Calculated properties

Q: What does r2SCAN+rVV10 give for wurtzite-structure GaN with 16.7% of its cation sites occupied by Sc (-3% biaxially strained (0001) film, disorder represented by a single Ga₄₀Sc₈N₄₈ SQS, concerted polarization flip through the flat-layered hexagonal structure) (remark: not checked against measurements)?
A: The energy barrier to polarisation reversal, ΔE_b is 605.1 meV per formula unit and the energy offset of the reversed-polarization state from the starting state, without dopant migration is 0.7 meV per formula unit.

Task: estimate the DFT-r2SCAN result for Sn-doped polar orthorhombic ZrO₂ (Pca2₁) with Sn on 12.5% of cation sites (stress-free, one Zr₂₈Sn₄O₆₄ SQS, most favourable unconstrained ferroelectric reversal path identified in a cell of 32 f.u.) (remark: not checked against measurements; the saddle is unconfirmed).
Answer: energy barrier to polarisation reversal, ΔE_b 24.9 meV per formula unit

Q: What does r2SCAN+rVV10 give for wurtzite AlN with Ca on 12.5% of the cation sites and Ti on 12.5% of the cation sites (stress-free, one quasi-random Al36Ca6Ti6N48 cell, uniform polarization reversal through the layered hexagonal structure) (remark: not checked against measurements)?
A: The energy barrier to polarisation reversal, ΔE_b is 166.5 meV per formula unit, the energy offset of the reversed-polarization state from the starting state, without dopant migration is -4.8 meV per formula unit and the P_s along c (ΔP/2) is 122.5 μC/cm².

Q: What does DFT-PBEsol give for wurtzite-structure AlN with 25% of its cation sites occupied by Sc ((0001) layer, -3% biaxial strain, one quasi-random Al₃₆Sc₁₂N₄₈ structure, lowest polarization-inversion path found with no constraint on the path, 48 formula units) (remark: not checked against measurements)?
A: The energy barrier to polarisation reversal, ΔE_b is 83.7 meV per formula unit.

Q: What does DFT-PBEsol give for Si-doped polar orthorhombic ZrO₂ (Pca2₁) with Si on 6.25% of cation sites ((111) thin film, in-plane biaxial strain -1%, one Zr₃₀Si₂O₆₄ quasirandom supercell, homogeneous ferroelectric switching along the Pbcm path in which O²⁻ penetrates the cation planes) (remark: not checked against measurements)?
A: The energy barrier to polarisation reversal, ΔE_b is 146.2 meV per formula unit, the energy offset of the reversed-polarization state from the starting state, without dopant migration is -5.9 meV per formula unit and the P_s along c (ΔP/2) is 78.4 μC/cm².

Task: estimate the HSE06 on r2SCAN+rVV10 geometries result for polar orthorhombic ZrO₂ (space group Pca2_1) with 12.5% of the cations replaced by Gd and 12.5% by Ta (fully relaxed, one Zr₂₄Gd₄Ta₄O₆₄ SQS, uniform shift-across (SA) switching path through Pbcm, O passing through the cation planes) (remark: not checked against measurements).
Answer: energy barrier to polarisation reversal, ΔE_b 146.4 meV per formula unit

Q: What does DFT-r2SCAN give for polar orthorhombic HfO₂ (space group 29) with cation-site Pb at 9.38% and compensating O vacancies on 4.69% of the O sublattice (stress-free, one Hf₂₉Pb₃O₆₁ SQS, most favourable unconstrained ferroelectric reversal path identified in a cell of 32 f.u.) (remark: not checked against measurements)?
A: The energy barrier to polarisation reversal, ΔE_b is 56.3 meV per formula unit.

Q: What does DFT-r2SCAN give for polar orthorhombic (Pca21) HfO2 with Ba on 3.12% of the cation sites and compensating vacancies on 1.56% of the O sites (stress-free, one quasi-random Hf31BaO63 cell, lowest unconstrained path found for polarization reversal in 32 formula units) (remark: not checked against measurements)?
A: The energy barrier to polarisation reversal, ΔE_b is 59.3 meV per formula unit.